crystal & space group & case & method & remark & result \\
\hline
Cd$_{0.938}$Cr$_{0.062}$Se & No. 186 & disordered solid solution & r2SCAN+rVV10 & - & mean separation between nearest-neighbor cadmium and selenium atoms 2.64 angstrom; mean separation between nearest-neighbor chromium and selenium atoms 2.52 angstrom \\
PtTe$_{0.48}$S$_{1.52}$ & No. 164 & disordered solid solution & r2SCAN+rVV10 & - & mean separation between nearest-neighbor platinum and tellurium atoms 2.63 angstrom; mean separation between nearest-neighbor platinum and sulfur atoms 2.41 angstrom \\
Hf$_{0.75}$Sc$_{0.25}$B$_2$ & No. 191 & disordered solid solution & r2SCAN & - & mean separation between nearest-neighbor hafnium and boron atoms 2.51 angstrom; mean separation between nearest-neighbor scandium and boron atoms 2.51 angstrom \\
Ga$_{0.733}$Au$_{0.267}$Sb & No. 216 & disordered solid solution & r2SCAN+rVV10 & Its Au was calculated without spin, though such an ion may have a moment. In our three tests the state with spin was the lower, so these values may be a wrong state's & mean separation between nearest-neighbor gallium and antimony atoms 2.64 angstrom; mean separation between nearest-neighbor gold and antimony atoms 2.66 angstrom \\
LuV$_{0.75}$P$_{0.25}$O$_4$ & No. 141 & disordered solid solution & r2SCAN & - & mean separation between nearest-neighbor vanadium and oxygen atoms 1.70 angstrom; mean separation between nearest-neighbor phosphorus and oxygen atoms 1.55 angstrom \\
MgGe$_{0.875}$Si$_{0.125}$As$_2$ & No. 122 & disordered solid solution & r2SCAN & - & mean separation between nearest-neighbor germanium and arsenic atoms 2.44 angstrom; mean separation between nearest-neighbor silicon and arsenic atoms 2.37 angstrom \\
Ru$_{0.733}$Sc$_{0.267}$Al & No. 221 & disordered solid solution & r2SCAN & - & mean separation between nearest-neighbor ruthenium and aluminum atoms 2.63 angstrom; mean separation between nearest-neighbor scandium and aluminum atoms 2.81 angstrom \\
Co$_2$MnGa$_{0.5}$Sb$_{0.5}$ & No. 225 & disordered solid solution & r2SCAN & - & mean separation between nearest-neighbor cobalt and gallium atoms 2.50 angstrom; mean separation between nearest-neighbor cobalt and antimony atoms 2.54 angstrom \\
Pd0.746Au0.254 & Fm-3m & random alloy & r2SCAN & - & average NN distance d(Pd–Pd) 2.79 angstrom; mean separation between nearest-neighbor palladium and gold atoms 2.81 angstrom; average NN distance d(Au–Au) 2.84 angstrom \\
CuAl$_{0.5}$In$_{0.5}$S$_2$ & No. 122 & disordered solid solution & r2SCAN & - & mean separation between nearest-neighbor aluminum and sulfur atoms 2.28 angstrom; mean separation between nearest-neighbor indium and sulfur atoms 2.47 angstrom \\
Hf$_5$Ge$_{2.25}$Sn$_{0.75}$ & No. 193 & disordered solid solution & r2SCAN & - & mean separation between nearest-neighbor hafnium and germanium atoms 2.86 angstrom; mean separation between nearest-neighbor hafnium and tin atoms 2.94 angstrom; average NN distance d(Ge–Ge) 3.33 angstrom; mean separation between nearest-neighbor germanium and tin atoms 3.29 angstrom; average NN distance d(Sn–Sn) 3.29 angstrom \\
CdSe$_{0.886}$S$_{0.114}$ & No. 216 & disordered solid solution & r2SCAN+rVV10 & - & mean separation between nearest-neighbor cadmium and selenium atoms 2.64 angstrom; mean separation between nearest-neighbor cadmium and sulfur atoms 2.55 angstrom \\
Cu$_2$Cd$_{0.25}$Mn$_{0.75}$SiSe$_4$ & No. 31 & disordered solid solution & r2SCAN & - & mean separation between nearest-neighbor cadmium and selenium atoms 2.65 angstrom; mean separation between nearest-neighbor manganese and selenium atoms 2.55 angstrom \\
SnS$_{0.625}$Te$_{0.375}$ & No. 62 & disordered solid solution & r2SCAN+rVV10 & - & mean separation between nearest-neighbor tin and sulfur atoms 2.65 angstrom; mean separation between nearest-neighbor tin and tellurium atoms 2.95 angstrom \\
Co$_{0.75}$Zn$_{0.25}$Pt & No. 123 & disordered solid solution & r2SCAN & - & average NN distance d(Co–Co) 2.69 angstrom; mean separation between nearest-neighbor cobalt and zinc atoms 2.81 angstrom; mean separation between nearest-neighbor cobalt and platinum atoms 2.66 angstrom; average NN distance d(Zn–Zn) 2.78 angstrom; mean separation between nearest-neighbor zinc and platinum atoms 2.66 angstrom \\
Ni$_3$Ge$_{0.75}$Fe$_{0.25}$ & No. 221 & disordered solid solution & r2SCAN & - & mean separation between nearest-neighbor nickel and germanium atoms 2.50 angstrom; mean separation between nearest-neighbor nickel and iron atoms 2.49 angstrom \\